Calculated properties

| Formula | System | Theory | Remark | Initial-state chemical shift of the Zn 1s binding energy from its mean in the defect-free film [eV] | Zn 1s binding energy shift in the initial-state approximation, relative to the same atom without the defect [eV] |
|---|---|---|---|---|---|
| amorphous InGaZnO4 of low density (5.53 g/cm³) | Zn atom (bonded to 4 O; 2.70 Å from the defect) at interstitial H (charge -1; as a hydroxyl; nearest metals In at 2.5 Å, In at 2.7 Å, Zn at 2.7 Å, In at 2.7 Å and In at 2.9 Å) | r2SCAN meta-GGA | not checked against measurements; a learned potential made the glass; metals trap two of the electrons, and in HSE06 such forms are almost never as stable as charge +1; includes a lasting rearrangement of the glass; without the cell's charged background, about 0.2 eV higher per unit of positive charge; with the core hole its sign may differ | 0.13 | -0.14 |